Computed values

Calculations on Zn5SeTe4 in Cm with Stillinger-Weber (force field) yield a softest optical mode frequency at q = 0 (negative if unstable) of 66.90 1/cm.
Calculations on Ge₂SnF₈ in C2/m with rVV10 yield a softest optical mode frequency at q = 0 (negative if unstable) of 55.94 1/cm.